Simulation summary

HISS gives orthorhombic As<sub>2</sub>S<sub>2</sub>Te (No. 34) a theoretical band gap by HISS of 2.13 eV and a theoretical excess of the least direct gap over the band gap by HISS of 0.00 eV.